Relaxed structures from a DFT study of Sc on Ga's site next to interstitial N in GaN (P63mc)

They can include metastable forms, forms that only their symmetry keeps from distorting, and reference structures, such as a clean host or a free molecule. Many lattices were held, and may come from another functional. Learned potentials proposed many of the starting structures, and made any amorphous part.

A supercell with the defect (35 Ga, 37 N and 1 Sc atoms, charge -1), relaxed in r2SCAN:
73
Lattice="-7.9599 2.7574 5.1846 7.9599 -2.7574 5.1846 4.7759 8.2721 5.1846" pbc="T T T"
N 0.051 1.851 1.873
Ga -1.537 0.916 2.476
Ga 1.613 0.929 2.584
N -1.057 0.82 4.294
N 6.369 -1.825 4.461
N 1.765 0.906 4.527
N -3.224 3.727 4.548
N 0.033 3.689 4.533
N 3.188 3.688 4.548
N 4.831 0.94 4.591
Ga 3.156 7.375 5.11
Ga 4.809 -0.928 5.152
Ga 6.405 1.847 5.203
Ga 0.217 1.878 5.162
Ga 3.265 1.857 5.211
Ga -1.584 4.542 5.199
Ga 1.604 4.609 5.19
Ga 4.771 4.594 5.202
Ga -3.493 1.989 5.326
N -2.031 0.935 5.363
N 4.787 -0.929 7.143
N 0.065 1.851 7.107
N -4.774 4.639 7.135
N -1.589 4.579 7.148
N 1.596 4.587 7.131
N 4.778 4.578 7.143
N 3.164 7.325 7.086
N -0.023 7.355 7.147
N 6.329 7.366 7.14
N 3.208 1.842 7.156
N 6.382 1.828 7.153
N 7.942 4.608 7.151
N -3.359 1.929 7.281
Ga -1.648 0.939 7.5
Ga 1.609 0.915 7.778
Ga 4.789 0.907 7.786
Ga 7.97 0.898 7.767
Ga -3.203 3.729 7.839
Ga 0.008 3.665 7.77
Ga 3.185 3.681 7.784
Ga 6.367 3.664 7.792
Ga 9.524 3.671 7.812
Ga -1.589 6.418 7.799
Ga 1.567 6.428 7.751
Ga 4.763 6.428 7.775
Ga -4.782 6.462 7.779
Ga -0.004 9.198 7.776
Ga 7.886 6.431 7.851
N 1.6 0.927 9.722
N 6.386 3.612 9.74
N -0.001 3.667 9.712
N 3.176 3.714 9.734
N 4.932 6.325 9.687
N -1.61 6.434 9.747
N 1.46 6.378 9.676
N -0.127 9.209 9.717
N 9.515 3.669 9.752
N 7.982 6.408 9.784
N -3.209 9.175 9.755
Ga -0.016 1.828 10.301
Ga 3.157 1.893 10.374
Ga 1.559 4.591 10.363
Ga 4.821 4.555 10.375
Ga 7.938 4.579 10.391
Sc 3.183 7.28 10.39
Ga 6.398 7.348 10.367
Ga -0.023 7.383 10.374
Ga -1.672 10.127 10.383
N 1.579 4.602 12.317
N 4.792 4.576 12.331
N 6.363 7.356 12.321
N 3.188 7.266 12.484
Ga 4.795 6.412 13

A supercell with the defect (35 Ga, 37 N and 1 Sc atoms, charge -1), relaxed in HSE06:
73
Lattice="-7.9599 2.7574 5.1846 7.9599 -2.7574 5.1846 4.7759 8.2721 5.1846" pbc="T T T"
N 0.052 1.852 1.876
Ga -1.534 0.915 2.477
Ga 1.614 0.928 2.583
N -1.065 0.826 4.296
N 6.37 -1.826 4.472
N 1.762 0.907 4.528
N 0.033 3.69 4.534
N 3.188 3.687 4.549
N 4.828 0.94 4.59
N -3.225 3.726 4.55
Ga 3.157 7.374 5.113
Ga 4.808 -0.928 5.153
Ga 6.402 1.845 5.202
Ga 0.213 1.879 5.158
Ga 3.262 1.855 5.21
Ga -1.585 4.545 5.198
Ga 1.604 4.609 5.189
Ga 4.771 4.594 5.2
Ga -3.489 1.986 5.325
N -2.031 0.936 5.355
N 4.789 -0.929 7.146
N 0.064 1.851 7.105
N -4.774 4.638 7.136
N -1.59 4.58 7.149
N 1.595 4.587 7.131
N 4.778 4.577 7.143
N 3.165 7.324 7.091
N -0.023 7.355 7.147
N 6.331 7.365 7.141
N 3.207 1.841 7.156
N 6.381 1.827 7.153
N 7.943 4.607 7.152
N -3.356 1.927 7.279
Ga -1.648 0.938 7.499
Ga 1.607 0.915 7.777
Ga 4.787 0.907 7.786
Ga 7.971 0.9 7.767
Ga -3.203 3.726 7.838
Ga 0.008 3.665 7.769
Ga 3.185 3.681 7.783
Ga 6.367 3.664 7.791
Ga 9.526 3.671 7.813
Ga -1.589 6.419 7.797
Ga 1.567 6.427 7.751
Ga 4.766 6.427 7.774
Ga 7.89 6.431 7.848
Ga -4.782 6.46 7.779
Ga -0.004 9.197 7.776
N 1.599 0.926 9.722
N 6.385 3.615 9.74
N -0.002 3.667 9.712
N 3.175 3.712 9.734
N 4.93 6.327 9.689
N -1.61 6.434 9.747
N 1.462 6.378 9.677
N -0.126 9.21 9.719
N 9.518 3.669 9.753
N 7.982 6.409 9.782
N -3.208 9.175 9.756
Ga -0.015 1.829 10.303
Ga 3.156 1.892 10.373
Ga 1.558 4.59 10.362
Ga 4.82 4.556 10.374
Ga 7.94 4.579 10.39
Sc 3.184 7.289 10.387
Ga 6.4 7.347 10.365
Ga -0.023 7.381 10.373
Ga -1.671 10.126 10.381
N 1.58 4.602 12.318
N 4.791 4.577 12.332
N 6.364 7.355 12.321
N 3.187 7.268 12.483
Ga 4.793 6.413 13

A supercell with the defect (35 Ga, 37 N and 1 Sc atoms, charge -1), relaxed in PBEsol:
73
Lattice="-7.9599 2.7574 5.1846 7.9599 -2.7574 5.1846 4.7759 8.2721 5.1846" pbc="T T T"
N 0.052 1.851 1.877
Ga -1.533 0.915 2.483
Ga 1.616 0.929 2.581
N -1.061 0.823 4.306
N 6.37 -1.824 4.463
N 1.769 0.904 4.523
N -3.223 3.728 4.548
N 0.034 3.692 4.532
N 3.188 3.688 4.548
N 4.832 0.94 4.591
Ga 3.155 7.376 5.111
Ga 4.811 -0.929 5.156
Ga 6.406 1.847 5.203
Ga 0.226 1.88 5.156
Ga 3.267 1.856 5.21
Ga -1.583 4.544 5.199
Ga 1.605 4.61 5.191
Ga 4.772 4.595 5.202
Ga -3.496 1.99 5.324
N -2.046 0.918 5.35
N 4.789 -0.929 7.146
N 0.061 1.85 7.1
N -4.772 4.639 7.134
N -1.589 4.579 7.148
N 1.595 4.587 7.131
N 4.777 4.579 7.144
N 3.163 7.326 7.088
N -0.023 7.355 7.148
N 6.329 7.366 7.139
N 3.207 1.842 7.155
N 6.382 1.828 7.153
N 7.942 4.609 7.151
N -3.359 1.928 7.277
Ga -1.65 0.937 7.496
Ga 1.607 0.916 7.777
Ga 4.789 0.908 7.786
Ga 7.971 0.9 7.768
Ga -3.202 3.728 7.839
Ga 0.008 3.664 7.769
Ga 3.185 3.682 7.784
Ga 6.367 3.666 7.792
Ga 9.522 3.67 7.813
Ga -1.588 6.419 7.799
Ga 1.567 6.429 7.753
Ga 4.763 6.429 7.776
Ga -4.781 6.462 7.779
Ga -0.004 9.199 7.776
Ga 7.886 6.432 7.851
N 1.599 0.928 9.72
N 6.386 3.613 9.74
N -0.001 3.666 9.711
N 3.176 3.714 9.733
N 4.933 6.327 9.686
N -1.609 6.435 9.748
N 1.46 6.377 9.677
N -0.131 9.21 9.716
N 9.515 3.67 9.753
N 7.984 6.409 9.784
N -3.211 9.175 9.755
Ga -0.016 1.828 10.304
Ga 3.157 1.893 10.373
Ga 1.559 4.589 10.363
Ga 4.82 4.556 10.374
Ga 7.938 4.58 10.392
Sc 3.182 7.272 10.397
Ga 6.397 7.348 10.366
Ga -0.02 7.385 10.375
Ga -1.674 10.128 10.382
N 1.58 4.601 12.317
N 4.792 4.576 12.331
N 6.363 7.356 12.32
N 3.186 7.265 12.485
Ga 4.795 6.412 13

A supercell with the defect (35 Ga, 37 N and 1 Sc atoms, charge -1), relaxed in RPBE:
73
Lattice="-7.9599 2.7574 5.1846 7.9599 -2.7574 5.1846 4.7759 8.2721 5.1846" pbc="T T T"
N 0.051 1.851 1.871
Ga -1.538 0.914 2.477
Ga 1.614 0.93 2.582
N -1.053 0.806 4.296
N 6.369 -1.824 4.454
N 1.771 0.905 4.525
N -3.222 3.73 4.545
N 0.032 3.687 4.533
N 3.188 3.689 4.548
N 4.834 0.942 4.593
Ga 3.153 7.376 5.105
Ga 4.81 -0.927 5.153
Ga 6.409 1.849 5.205
Ga 0.22 1.876 5.162
Ga 3.268 1.859 5.213
Ga -1.582 4.54 5.2
Ga 1.604 4.608 5.191
Ga 4.773 4.595 5.203
Ga -3.496 1.992 5.323
N -2.041 0.918 5.353
N 4.788 -0.928 7.144
N 0.061 1.849 7.106
N -4.773 4.641 7.134
N -1.588 4.579 7.148
N 1.595 4.587 7.131
N 4.777 4.58 7.145
N 7.943 4.611 7.15
N 3.161 7.325 7.081
N -0.024 7.356 7.149
N 6.328 7.367 7.141
N 3.207 1.843 7.157
N 6.383 1.829 7.154
N -3.359 1.93 7.282
Ga -1.65 0.937 7.507
Ga 1.608 0.915 7.778
Ga 4.79 0.908 7.784
Ga 7.97 0.897 7.768
Ga -3.202 3.732 7.841
Ga 0.008 3.664 7.769
Ga 3.185 3.683 7.785
Ga 6.367 3.667 7.792
Ga 9.52 3.67 7.813
Ga -1.587 6.418 7.801
Ga 1.568 6.429 7.751
Ga 4.758 6.431 7.776
Ga -4.782 6.464 7.78
Ga -0.004 9.199 7.773
Ga 7.883 6.432 7.853
N 1.601 0.928 9.721
N 6.386 3.61 9.74
N 0 3.666 9.711
N 3.176 3.716 9.734
N 4.93 6.325 9.688
N -1.607 6.437 9.749
N 1.463 6.378 9.676
N -0.131 9.211 9.713
N 9.512 3.669 9.753
N 7.983 6.409 9.787
N -3.21 9.175 9.755
Ga -0.017 1.827 10.299
Ga 3.157 1.895 10.373
Ga 1.558 4.59 10.363
Ga 4.822 4.553 10.375
Ga 7.936 4.579 10.393
Sc 3.184 7.266 10.4
Ga -0.017 7.388 10.374
Ga 6.395 7.351 10.365
Ga -1.674 10.129 10.383
N 1.578 4.602 12.317
N 4.793 4.576 12.331
N 6.362 7.357 12.319
N 3.187 7.264 12.489
Ga 4.798 6.411 13
